Simulation summary

We ran HSE06 with independent particles on RbAlF$_{4}$ [P4/mbm] (wavelength: 589) and found that its absorption coefficient α at λ = 589 nm from the HSE06 band structure is 0 per μm, its HSE06 high-frequency dielectric constant in the independent-particle approximation is 1.98 and its constringence from HSE06 hybrid-functional bands is 133.5.